RuKO$_{3}$ in R-3, #148, neutral K-site vacancy, 70-atom cell, from the pure elements | PBEsol | energy of formation 2.46 eV
Co2HfCSi in Cmcm, neutral Hf-on-Co antisite, 30-atom cell, from the pure elements | SevenNet-0 (machine-learned potential) | energy of formation 1.62 eV
Ga$_{3}$V$_{5}$ in Fmmm, #69, neutral vanadium-site vacancy (11-fold site), 32-atom cell, V-rich | HSE06 (remark: doubtful: it includes the strain energy of another functional's geometry) | energy of formation 1.65 eV
Mo$_{3}$Ta$_{5}$ in Pmm2, #25, neutral antisite Ta on the Mo sublattice (next to 4 Mo and 4 Ta), 32-atom cell, Mo-rich | PBEsol | energy of formation 0.37 eV
Si$_{6}$CGe$_{5}$ in P1, #1, neutral Ge-site vacancy (site 3 of 3), 36-atom cell, from the pure elements | HSE06 (remark: doubtful: it includes the strain energy of another functional's geometry) | energy of formation 2.79 eV
Zn$_{3}$AuSr$_{2}$ in Fmmm, #69, neutral interstitial Au, 36-atom cell, from the pure elements | PET-OMat-S (machine-learned potential) | energy of formation -0.02 eV
AlMoNb$_{2}$C$_{2}$ in P3m1, #156, neutral C-site vacancy (site 4 of 4), 48-atom cell, from the pure elements | PBEsol (remark: doubtful) | energy of formation 0.07 eV
SiGe in Imm2, neutral Ge vacancy (next to 3 Ge and 1 Si), 32-atom cell, Ge-rich | r2SCAN | energy of formation 3.03 eV
fcc PuH$_{2}$, neutral C interstitial defect, 24-atom cell, H-rich | r2SCAN (remark: not the ground state) | energy of formation 0.91 eV
KLa2TaO6 in R3, neutral O vacancy (4-fold site), 30-atom cell, from the pure elements | HSE06 (remark: doubtful: it includes the strain energy of another functional's geometry) | energy of formation 6.29 eV
GaMn$_{4}$Ge$_{3}$ in R3, #146, neutral antisite Ge on the Ga sublattice, 32-atom cell, from the pure elements | MACE-MPA-0 (machine-learned potential) | energy of formation -0.11 eV
ordered Mg$_{0.5}$Zn$_{0.5}$Se in Cm, #8, neutral O interstitial defect, 24-atom cell, from the pure elements | HSE06 (remark: doubtful: it includes the strain energy of another functional's geometry) | energy of formation -0.46 eV